DFT results

- HfNi2B2 in I4/mmm: r2SCAN total magnetic moment per atom 0.00 Bohr magnetons per atom
- Bi$_{2}$O$_{2}$(SeO$_{4}$) in C2/c, No. 15: HSE06 total magnetic moment per atom 0.00 Bohr magnetons per atom
- BaCuAgBiSb in P4/nmm, No. 129: r2SCAN+rVV10 total magnetic moment per atom 0.00 Bohr magnetons per atom
- ScF in R$\bar{3}$m, No. 166: r2SCAN total magnetic moment per atom 0.00 Bohr magnetons per atom